Computed values

Q: What does transition-state theory on ωB97M-V//r2SCAN+rVV10 give for the reaction [C4H12NSi]* + Mo(PhEt)2 → [C4H12NSi]Mo(PhEt)* + PhEt (Mo(PhEt)2 = bis(ethylbenzene)molybdenum) at a full inhibitor layer of bis(dimethylamino)dimethylsilane (bound by SiMe2(NMe2)2 + H* → SiC4H12N* + C2H7N; 2.1 per nm²), less one molecule per cell, on amorphous SiO2 with 4.1 OH per nm² (1.45 nm² cell, gas at 10 Pa) (remark: not checked against measurements; a lower path may exist; from a constrained structure, not a true saddle; one patch of a glass that a learned potential made; the reference layer relaxed to a lower form; the slab has a lower form; with estimated vibrations)?
A: The common logarithm of the net per-site reaction rate in s⁻¹ at 150 °C, competition from other reactions ignored is -22.0, the common logarithm of the net per-site reaction rate in s⁻¹ at 250 °C, competition from other reactions ignored is -18.1 and the common logarithm of the net per-site reaction rate in s⁻¹ at 350 °C, competition from other reactions ignored is -15.5.

Task: estimate the transition-state theory on ωB97M-V//r2SCAN+rVV10 result for the reaction [C7H5O2]* + HfCl4 → Cl* + [C7H5O2]HfCl3 at a full inhibitor layer of benzoic acid (bound by PhCOOH + NH2* → C7H5O2* + NH3; 4.3 per nm²), less one molecule per cell, on NH2/NH-terminated amorphous Si3N4 (4.3 NH2/nm², 4.3 NH/nm²) (cell footprint 1.16 nm², gas pressure set to 10 Pa) (remark: not checked against measurements; its edge-sharing tetrahedra may be unusually reactive; one patch of a glass that a learned potential made; the slab has a lower form; with estimated vibrations).
Answer: common logarithm of the net per-site reaction rate in s⁻¹ at 150 °C, competition from other reactions ignored -14.1, common logarithm of the net per-site reaction rate in s⁻¹ at 250 °C, competition from other reactions ignored -11.7 and common logarithm of the net per-site reaction rate in s⁻¹ at 350 °C, competition from other reactions ignored -10.1